Calculated properties

Task: estimate the PBEsol on HSE06 geometries result for an O vacancy (charge -2; 5.7 Å into the orthorhombic Hf0.5Zr0.5O2 from the interface; nearest its centre are Zr at 1.7 Å, Hf at 1.9 Å and Hf at 2.1 Å) in a stack of (100)-oriented orthorhombic Hf₀.₅Zr₀.₅O₂ on amorphous SiO₂ (remark: atoms' shifts narrowly missed their lab check; one small model of the interface; the alloy is an ordered stand-in).
Answer: Zr 3d ΔBE due to the defect (initial state, single atom, r = 1.7 Å from the defect centre) -1.08 eV, Hf 4f ΔBE due to the defect (initial state, single atom, r = 1.9 Å from the defect centre) -0.40 eV, Hf 4f ΔBE due to the defect (initial state, single atom, r = 2.1 Å from the defect centre) -0.57 eV, defect-induced O 1s BE shift without final-state effects (one atom 2.4 Å from the defect center, lower signed value of the 2 site types there) -0.12 eV, defect-induced O 1s core-level binding energy shift (initial-state approximation, single atom at 2.4 Å from the defect centre, higher-valued of 2 groups there) 0.32 eV and O 1s ΔBE due to the defect (initial state, single atom, r = 2.7 Å from the defect centre) -0.10 eV